Calculated properties

formula & symmetry & system & method & remark & result & lab value \\
\hline
Al$_{3}$PtY$_{4}$ & Pmm2 & (010) in-plane biaxial strain of -4.5% & TM & - & D(E) averaged from about 0.2 eV below to about 0.2 eV above E$_{F}$ 0.820 states/eV per atom & - \\
Sn$_{3}$Mg$_{5}$ & P4/mmm & keeping the Cd$_{5}$Sn$_{3}$ lattice & AM05 & - & D(E) averaged from about 0.2 eV below to about 0.2 eV above E$_{F}$ 0.454 states/eV per atom & - \\
UAsTe & P4/nmm & - & r2SCAN meta-GGA & - & D(E) averaged from about 0.2 eV below to about 0.2 eV above E$_{F}$ 0.980 states/eV per atom; spin polarisation of the electronic states near the Fermi level 85.34 %; max. atomic spin moment m$_{s}$ 2.515 μ_B & UAsTe (UGeTe type, I4/mmm): ordered moment 1.6 μB (for U) \\
GaMo$_{4}$GeC$_{2}$ & P$\bar{6}$m2 & - & AM05 & - & D(E) averaged from about 0.2 eV below to about 0.2 eV above E$_{F}$ 0.524 states/eV per atom & - \\
MnFe2Al & F-43m & - & r2SCAN meta-GGA & not the ground state & D(E) averaged from about 0.2 eV below to about 0.2 eV above E$_{F}$ 0.356 states/eV per atom; mean Fermi speed 5.410 10⁵ m/s; spin polarisation of the electronic states near the Fermi level 8.33 %; G$_{VRH}$ 65.44 GPa; Young's modulus E in the Hill approximation 171.8 GPa; elastic stiffness c11 188.5 GPa & - \\
PbGe$_{9}$ & I$\bar{4}$m2 & (100) in-plane biaxial strain of +1% & GFN1-xTB (tight binding) & - & D(E) averaged from about 0.2 eV below to about 0.2 eV above E$_{F}$ 0.089 states/eV per atom; energy relative to the unstrained structure 1.695 meV atom⁻¹; average of the two in-plane principal stresses (tension taken as positive) 1.014 GPa & - \\
NiPt$_{2}$Mn$_{3}$Fe$_{2}$ & Pmm2 & (001) in-plane biaxial strain of +1.5% & r2SCAN meta-GGA & - & D(E) averaged from about 0.2 eV below to about 0.2 eV above E$_{F}$ 0.927 states/eV per atom; spin polarisation of the electronic states near the Fermi level -31.52 %; max. atomic spin moment m$_{s}$ 3.447 μ_B & - \\
MoNb$_{2}$WAs$_{4}$ & Pmm2 & - & DFT-LDA & - & D(E) averaged from about 0.2 eV below to about 0.2 eV above E$_{F}$ 0.479 states/eV per atom & - \\
Al$_{2}$PtRh & Fm$\bar{3}$m & - & DFT-LDA & - & D(E) averaged from about 0.2 eV below to about 0.2 eV above E$_{F}$ 0.633 states/eV per atom; mean Fermi speed 4.960 10⁵ m/s & - \\
BaGaO3 & Pm-3m & - & DFT-LDA & - & D(E) averaged from about 0.2 eV below to about 0.2 eV above E$_{F}$ 1.100 states/eV per atom; G$_{VRH}$ 50.05 GPa; Young's modulus E in the Hill approximation 135.4 GPa; elastic stiffness c11 239.4 GPa; elastic stiffness c12 110.0 GPa; elastic stiffness c44 42.10 GPa & - \\
PdHfSb & P$\bar{6}$2m & (0001) in-plane biaxial strain of -0.5% & r2SCAN meta-GGA & - & D(E) averaged from about 0.2 eV below to about 0.2 eV above E$_{F}$ 0.744 states/eV per atom; energy relative to the unstrained structure 0.532 meV atom⁻¹; average of the two in-plane principal stresses (tension taken as positive) -0.762 GPa & - \\
Au5Cu3 & I4mm & at 2 GPa & BLYP & - & D(E) averaged from about 0.2 eV below to about 0.2 eV above E$_{F}$ 0.269 states/eV per atom & - \\
FeB$_{2}$ & P6/mmm & - & WC & - & D(E) averaged from about 0.2 eV below to about 0.2 eV above E$_{F}$ 0.641 states/eV per atom; mean Fermi speed 3.378 10⁵ m/s; spin polarisation of the electronic states near the Fermi level -48.65 %; max. atomic spin moment m$_{s}$ 0.683 μ_B & - \\
CdI2-type VTe$_{2}$ & - & uniaxially strained by +1% along [0001], zero transverse strain & TM & - & D(E) averaged from about 0.2 eV below to about 0.2 eV above E$_{F}$ 0.754 states/eV per atom; mean Fermi speed 2.259 10⁵ m/s; spin polarisation of the electronic states near the Fermi level 53.11 %; max. atomic spin moment m$_{s}$ 1.199 μ_B & - \\
NbV4Rh & F-43m & +3% uniaxial strain along [001], other dimensions held & DFT-LDA & - & D(E) averaged from about 0.2 eV below to about 0.2 eV above E$_{F}$ 1.275 states/eV per atom; energy relative to the unstrained structure 11.13 meV atom⁻¹; uniaxial tensile stress (negative in compression) 8.457 GPa & - \\
Co2Mg3 & P-3m1 & - & WC & - & D(E) averaged from about 0.2 eV below to about 0.2 eV above E$_{F}$ 1.271 states/eV per atom; spin polarisation of the electronic states near the Fermi level -62.11 %; max. atomic spin moment m$_{s}$ 1.092 μ_B & - \\
AlNb$_{6}$Ti & Amm2 & - & DFT (PBEsol) & - & D(E) averaged from about 0.2 eV below to about 0.2 eV above E$_{F}$ 1.057 states/eV per atom & - \\
CrTa$_{3}$Zr$_{2}$ & R$\bar{3}$m & uniaxial strain ε = +2.4% along [1$\bar{1}$00] & LAK & - & D(E) averaged from about 0.2 eV below to about 0.2 eV above E$_{F}$ 1.345 states/eV per atom; energy relative to the unstrained structure 4.987 meV atom⁻¹; uniaxial tensile stress (negative in compression) 3.713 GPa & - \\
CdAu$_{2}$GeS$_{3}$Te & Cm & - & DFT-LDA & - & D(E) averaged from about 0.2 eV below to about 0.2 eV above E$_{F}$ 0.046 states/eV per atom & - \\
Hf3Nb3Pt2 & Pmm2 & -4.5% uniaxial strain along [010], other dimensions held & r2SCAN meta-GGA & - & D(E) averaged from about 0.2 eV below to about 0.2 eV above E$_{F}$ 0.557 states/eV per atom; energy relative to the unstrained structure 43.39 meV atom⁻¹; uniaxial tensile stress (negative in compression) -17.96 GPa & - \\
InCuAg$_{2}$ & P3m1 & pressurized to 16 GPa & DFT-LDA & doubtful & D(E) averaged from about 0.2 eV below to about 0.2 eV above E$_{F}$ 0.252 states/eV per atom; mean Fermi speed 10.82 10⁵ m/s & - \\
Bi$_{3}$Cd$_{4}$Cs & P4/mmm & - & r2SCAN meta-GGA & doubtful & D(E) averaged from about 0.2 eV below to about 0.2 eV above E$_{F}$ 0.110 states/eV per atom & - \\
GaPt$_{6}$Ta & P4/mmm & - & HSE03 & - & D(E) averaged from about 0.2 eV below to about 0.2 eV above E$_{F}$ 0.132 states/eV per atom & - \\
ordered Cu$_{3}$Si$_{0.5}$Ge$_{0.5}$ & Pmm2 & uniaxial strain ε = -2% along [100] & optB88-vdW & - & D(E) averaged from about 0.2 eV below to about 0.2 eV above E$_{F}$ 0.268 states/eV per atom & - \\
AlFeGe & I4mm & - & SCAN & - & D(E) averaged from about 0.2 eV below to about 0.2 eV above E$_{F}$ 0.189 states/eV per atom; mean Fermi speed 5.418 10⁵ m/s; spin polarisation of the electronic states near the Fermi level 100 %; max. atomic spin moment m$_{s}$ 1.216 μ_B & - \\
NiAs-type NbS & P63/mmc & at 5 GPa & MS2 & - & D(E) averaged from about 0.2 eV below to about 0.2 eV above E$_{F}$ 0.655 states/eV per atom; mean Fermi speed 5.488 10⁵ m/s & - \\
PtSrBa & P4/nmm & - & DFT (PBEsol) & - & D(E) averaged from about 0.2 eV below to about 0.2 eV above E$_{F}$ 0.621 states/eV per atom; elastic stiffness c11 42.58 GPa; elastic stiffness c12 18.55 GPa; elastic stiffness c13 29.74 GPa; elastic stiffness c33 57.37 GPa; elastic stiffness c44 -6.45 GPa & - \\
AgNiF$_{4}$ & Cmmm & - & DFT (PBEsol) & - & D(E) averaged from about 0.2 eV below to about 0.2 eV above E$_{F}$ 0.399 states/eV per atom; spin polarisation of the electronic states near the Fermi level 37.23 %; G$_{VRH}$ 16.38 GPa; Young's modulus E in the Hill approximation 46.26 GPa; max. atomic spin moment m$_{s}$ 1.018 μ_B; isotropic Poisson ratio (VRH) 0.412 & - \\
In6Ag2Ga & P-3m1 & - & DFT (PBEsol) & - & D(E) averaged from about 0.2 eV below to about 0.2 eV above E$_{F}$ 0.389 states/eV per atom & - \\
Pt$_{2}$RhCo$_{5}$ & P3m1 & - & DFT (PBEsol) & - & D(E) averaged from about 0.2 eV below to about 0.2 eV above E$_{F}$ 0.953 states/eV per atom; spin polarisation of the electronic states near the Fermi level -39.43 % & - \\
GaSc$_{3}$O & Pm$\bar{3}$m & - & HISS & - & D(E) averaged from about 0.2 eV below to about 0.2 eV above E$_{F}$ 0.506 states/eV per atom & - \\
Bi$_{2}$ZrHf$_{3}$As$_{2}$ & P3m1 & - & DFT (PBEsol) & - & D(E) averaged from about 0.2 eV below to about 0.2 eV above E$_{F}$ 0.243 states/eV per atom; G$_{VRH}$ 58.08 GPa; Young's modulus E in the Hill approximation 148.8 GPa; elastic stiffness c11 158.4 GPa; elastic stiffness c12 81.61 GPa; elastic stiffness c13 92.11 GPa & - \\